Computed values

| Crystal | Symmetry | System | Method | Result | measured |
|---|---|---|---|---|---|
| Zn2Pb2CdSe5 | R3m, No. 160 | on the lattice of CdHg2Zn2Se5 | r²SCAN | frequency of the lowest Γ-point optical mode (negative values denote imaginary frequencies) -39.95 1/cm | - |
| φ-AgIn2 | I4/mcm | -3% biaxial strain in the (110) plane | TM | average DOS within approximately ±0.2 eV of the Fermi level 0.368 states/eV per atom; avg. in-plane stress (+ = tension) -2.600 GPa | - |
| ScCsS2 | C2/c, No. 15 | - | r²SCAN | CBM effective mass 1.46 mₑ | - |
| InNa3I2Cl4 | P-1, No. 2 | +2% biaxial strain in the (001) plane | PET-OMAD-S+D3(BJ) (machine-learned potential) | volume 28 A^3/atom | - |
| Mg2Cd2STe2Se | Amm2, No. 38 | - | rSCAN | calculated band-gap energy 1.6 eV | - |
| 2H-ZnS | - | +2% biaxial strain in the (10-10) plane, other dimensions held | M06-2X | calculated minimum vertical band gap 5.849 eV | unstrained ZnS (2H, P63mc): band gap 3.91 eV (2 K, gap at Gamma) |
| TiZn6O8 | Fm-3m, No. 225 | -0.75% uniaxial strain along [111] | HSE06 | calculated minimum vertical band gap 3.314 eV | - |
| VTiC | Cmmm, No. 65 | - | PBEsol+DMFT | largest long-lived d-shell local moment in the paramagnetic state 0.169 μB; largest instantaneous d-shell moment m_inst 1.824 μB; quasiparticle mass enhancement 1.214 | - |
| Zr3HfSc | Cm, No. 8 | - | PET-OMAD-S (machine-learned potential) | bulk elastic modulus 82 GPa | - |
| BeMg3S4 | I-42m | - | evGW0@r2SCAN | calculated band-gap energy 5.4 eV | - |
| AlGa2PSb2 | I-4m2, No. 119 | - | PET-MAD-S 1.6 (machine-learned potential) | frequency of the lowest Γ-point optical mode (negative values denote imaginary frequencies) 61.39 1/cm | - |
| Pt2Te2Cl3F | P1, No. 1 | - | rVV10 | CBM effective mass 0.51 mₑ | - |